DFT results

formula	space group	theory	vibrational free energy (50 K) [meV/atom]	vibrational free energy (100 K) [meV/atom]	vibrational free energy (200 K) [meV/atom]	vibrational free energy (298 K) [meV/atom]	vibrational free energy (600 K) [meV/atom]	vibrational free energy (1000 K) [meV/atom]
monoclinic AgYBaO$_3$	P2$_1$/m, No. 11	r²SCAN	45	41	25	-1	-120	-335
orthorhombic Y$_2$GeO$_5$	Pnma, No. 62	r²SCAN	67	66	58	43	-40	-206
cubic ordered Ge$_{0.125}$Si$_{0.875}$	P$\bar{4}$3m, No. 215	r²SCAN	59	58	49	32	-58	-233
monoclinic V$_2$MnO$_6$	C2/c, No. 15	r2SCAN+U	72	70	60	43	-46	-217